Simulation summary

* MoS3TeW (P3m1, no. 156), +3% equibiaxial strain in (0001): PBE+D3(BJ) a-axis length 3.331 angstrom, lattice parameter c 12.31 angstrom, mass density 7.068 g/cm^3, average nearest-neighbour interatomic distance 2.483 angstrom, shortest S–neighbor distance in the first coordination shell 2.425 angstrom, longest S bond length in the first coordination shell 2.444 angstrom
* AsCo7P3Sm2 (Pmn21, no. 31): PBE a-axis length 3.718 angstrom, b-axis lattice constant 9.195 angstrom, lattice parameter c 10.36 angstrom
* Ge3O8Sn (C2/m, no. 12), under uniaxial strain of +1% in the [001] direction: LDA a-axis length 8.840 angstrom, b-axis lattice constant 5.905 angstrom, lattice parameter c 4.530 angstrom, mass density 6.526 g/cm^3, average nearest-neighbour interatomic distance 1.895 angstrom, shortest Sn–neighbor distance in the first coordination shell 2.011 angstrom
* GeSiTaTi (Pmmm, no. 47), +2% equibiaxial strain in (001): PBE a-axis length 3.684 angstrom, b-axis lattice constant 4.758 angstrom, lattice parameter c 7.433 angstrom, mass density 8.401 g/cm^3, average nearest-neighbour interatomic distance 2.602 angstrom, shortest Ti–neighbor distance in the first coordination shell 2.585 angstrom
* C5NbTa2Ti2 (C2/m, no. 12), +1.5% equibiaxial strain in (100): PBE a-axis length 10.34 angstrom, b-axis lattice constant 3.182 angstrom, lattice parameter c 7.780 angstrom, mass density 9.148 g/cm^3, average nearest-neighbour interatomic distance 2.184 angstrom, shortest C–neighbor distance in the first coordination shell 2.165 angstrom
* CoMo2 (Fm-3m, no. 225), pressure: 1.5 GPa: PBEsol a-axis length 5.652 angstrom, mass density 9.229 g/cm^3, average nearest-neighbour interatomic distance 2.447 angstrom, shortest Co–neighbor distance in the first coordination shell 2.447 angstrom, longest Co bond length in the first coordination shell 2.447 angstrom, relative volume variation -0.623 %
* HfNbO8Ti2 (Pm, no. 6): PBE a-axis length 4.751 angstrom, b-axis lattice constant 3.068 angstrom, lattice parameter c 9.513 angstrom, mass density 5.929 g/cm^3, average nearest-neighbour interatomic distance 1.999 angstrom, β (conventional cell) 90.53 degrees
* Pb2AlNbO6 (P4/mmm): PBEsol a-axis length 3.942 angstrom, lattice parameter c 7.800 angstrom, mass density 8.634 g/cm^3, average nearest-neighbour interatomic distance 2.082 angstrom, shortest Al–neighbor distance in the first coordination shell 1.922 angstrom, longest Al bond length in the first coordination shell 1.971 angstrom
* AlBN2 (Pmm2), at 1.5 GPa: r2SCAN+D3(BJ) a-axis length 2.743 angstrom, b-axis lattice constant 6.550 angstrom, lattice parameter c 9.919 angstrom, mass density 2.453 g/cm^3, average nearest-neighbour interatomic distance 1.540 angstrom, shortest B–neighbor distance in the first coordination shell 1.414 angstrom
* BaCu3Ga4 (P4/mmm, no. 123), +0.5% equibiaxial strain in (001): PBE a-axis length 4.355 angstrom, lattice parameter c 8.217 angstrom, mass density 6.466 g/cm^3, average nearest-neighbour interatomic distance 2.675 angstrom, shortest Ga–neighbor distance in the first coordination shell 2.576 angstrom, longest Ga bond length in the first coordination shell 3.079 angstrom
* IrCo (R-3m): PBE (remark: not the ground state) a-axis length 2.664 angstrom, lattice parameter c 12.62 angstrom, mass density 16.14 g/cm^3, average nearest-neighbour interatomic distance 2.605 angstrom, shortest Co–neighbor distance in the first coordination shell 2.605 angstrom, longest Co bond length in the first coordination shell 2.664 angstrom
* Pt3Ge (C2/m), at 6 GPa: PBEsol a-axis length 7.739 angstrom, b-axis lattice constant 7.739 angstrom, lattice parameter c 5.440 angstrom, mass density 18.64 g/cm^3, average nearest-neighbour interatomic distance 2.482 angstrom, shortest Ge–neighbor distance in the first coordination shell 2.436 angstrom
* AgFLuP (R3m, no. 160): PBE a-axis length 4.143 angstrom, lattice parameter c 13.75 angstrom, mass density 8.110 g/cm^3, average nearest-neighbour interatomic distance 2.451 angstrom
* Mo4S5Se3 (Cm, no. 8), -1.2% equibiaxial strain in (100): PBE+D3(BJ) a-axis length 25.34 angstrom, b-axis lattice constant 3.157 angstrom, lattice parameter c 5.466 angstrom, mass density 6.073 g/cm^3, average nearest-neighbour interatomic distance 2.423 angstrom, shortest S–neighbor distance in the first coordination shell 2.389 angstrom
* InGaN2 (P3m1), -4.5% uniaxial strain along [1-100]: PBE a-axis length 3.300 angstrom, lattice parameter c 5.601 angstrom, mass density 6.481 g/cm^3, average nearest-neighbour interatomic distance 2.000 angstrom, shortest N–neighbor distance in the first coordination shell 1.941 angstrom, longest N bond length in the first coordination shell 2.192 angstrom
* In2AsSb (P3m1): r2SCAN a-axis length 4.470 angstrom, lattice parameter c 7.363 angstrom, mass density 5.557 g/cm^3, average nearest-neighbour interatomic distance 2.700 angstrom, shortest As–neighbor distance in the first coordination shell 2.654 angstrom, longest As bond length in the first coordination shell 2.706 angstrom